Q: What does SevenNet-0 (machine-learned potential) give for the (100) surface of GeTiO4 in Cmmm (9.6 Å film)?
A: The specific surface energy is 0.6 J/m².

Q: What does rVV10 give for an atomically thin sheet of copper(I) sulfate in Fddd (1 ML)?
A: The effective mass of electrons is 0.86 m₀.